DFT results

At the ωB97M-V/SMD//B3LYP-D4 level, the second intermediate in the aqueous cleavage of the Ti-O bond of Ti(OH)2F-OTi(OH)3 (a cluster model of TiO2) by H3PO4 (3 further explicit waters, etchant at 1 mol/L, a path on which the metal first binds the new group; at this point: with the bond whole and a new group other than water on the metal) shows a Ti-O Wiberg bond order (bond to the leaving group) of 0.41, a central Ti atomic charge (IAO) of 1.48 e and an IAO partial charge of the leaving oxygen atom of -0.77 e.